First-principles data

WTiRu$_{2}$C$_{4}$ (Pmm2, #25) | MS2 | DOS near E$_{F}$ (about ±0.2 eV): 0.255 states/eV per atom
MgTiPdIn (F-43m) | hybrid DFT (HSE06) | DOS near E$_{F}$ (about ±0.2 eV): 0.405 states/eV per atom | average v$_{F}$: 5.076 10⁵ m/s | Voigt–Reuss–Hill shear modulus: 29.78 GPa | E$_{VRH}$: 81.50 GPa | elastic stiffness c11: 117.7 GPa | elastic stiffness c12: 95.95 GPa
NiPdAg$_{4}$ (Pmmm, #47), on the lattice of PtPdAg4 | DFT (PBEsol) | DOS near E$_{F}$ (about ±0.2 eV): 0.526 states/eV per atom
LaRuGe (P4/nmm, #129) | r2SCAN+rVV10 | DOS near E$_{F}$ (about ±0.2 eV): 0.754 states/eV per atom
InAl3BSb5 (R3m) | DFT (r2SCAN) | DOS near E$_{F}$ (about ±0.2 eV): 0.033 states/eV per atom
LaCu (Cmcm, #63) | DFT (PBEsol) | DOS near E$_{F}$ (about ±0.2 eV): 0.867 states/eV per atom | average v$_{F}$: 2.907 10⁵ m/s | isotropically averaged Drude plasma energy: 3.325 eV | product of resistivity and electron mean free path, averaged over directions: 18.67 10⁻¹⁶ Ω m²
ScPt$_{6}$Al (P4/mmm, #123) | WC | DOS near E$_{F}$ (about ±0.2 eV): 0.643 states/eV per atom
Mg$_{4}$LaZn (P4/mmm, #123) | r2SCAN+rVV10 (remark: doubtful) | DOS near E$_{F}$ (about ±0.2 eV): 0.408 states/eV per atom